Simulation summary

* BiSbSe₃ in Cc: HSE06@PBE calculated band gap 1.18 eV
* MoWGe₂Si₂ in P4mm, 1 + 1 superlattice: DFT-LDA crystal density 9.577 g/cc, avg. NN distance rNN 2.608 angstrom, lattice parameter a 3.236 angstrom, c-axis lattice parameter 7.966 angstrom, average distance from W to its 10 nearest neighbors 2.646 angstrom, average distance from Mo to its 10 nearest neighbors 2.639 angstrom
* hcp Hf in P63/mmc: GGA-PBE ρλ along the c-axis 11.79 10⁻¹⁶ Ω m²
* Cd₂TeSe in P4/nmm, 2 + 2 superlattice: GGA-PBE cell volume per atom 26.4 Å3/atom
* FePt₂Ni in Pmmm: PET-OMat-S (machine-learned potential) cell volume per atom 13.2 Å3/atom
* MoS₂, 2D sheet, two layers, turned 180°, S over Mo: vdW-DF-cx IP 5.45 eV
* Li2TaNbO6 in R3, 1 + 1 superlattice: HSE06@PBE calculated band gap 5.44 eV
* PtPdGe₂ in Pmn2₁: optB88-vdW cell volume per atom 17.1 Å3/atom
* rock-salt NaCl in Fm-3m: GGA-PBEsol hole effective mass (harmonic mean over directions) 1.242 m0
* Ge₂P₂Te, 2D sheet, two layers, parallel, P over Ge: PBE+D3 electron work function 4.95 eV
* PdNiTe2Se2 in P2/m, 1 + 1 superlattice: GGA-PBEsol average distance from Te to its 3 nearest neighbors 2.619 angstrom, average distance from Se to its 3 nearest neighbors 2.482 angstrom
* CdHgZn2S2Se2 in P3m1, 2 + 2 superlattice: DFT-LDA hole effective mass (harmonic mean over directions) 0.191 m0
* Ga₄P₂SbAs in Pm, 2 + 2 superlattice: GGA-PBEsol (remark: doubtful: the gap is so narrow that the bands may be inverted) effective mass of electrons 0.14 m0
* NaAgO in P4/nmm, 1 + 1 superlattice: GGA-PBEsol crystal density 5.622 g/cc, avg. NN distance rNN 2.390 angstrom, lattice parameter a 3.905 angstrom, c-axis lattice parameter 5.689 angstrom, average distance from Na to its 4 nearest neighbors 2.332 angstrom, average distance from Ag to its 4 nearest neighbors 2.505 angstrom
* InSe, sheet: r²SCAN electron affinity 4.25 eV
* CoNiCu₂Al₄ in P4/mmm, 1 + 1 superlattice: PW91 (remark: doubtful: it includes the strain energy of another functional's geometry) E_form -0.43 eV/atom